DFT results

1. tungsten(IV) oxide (No. 194), temperature: 300: r2SCAN+U+rVV10 relative weight of four-phonon processes in the scattering of heat-conducting phonons at 300 K (r2SCAN+U Boltzmann transport) 2 %, mean free path at which the normalized cumulative κph reaches 0.5 at 300 K in r²SCAN+U BTE calculations 261.5 nm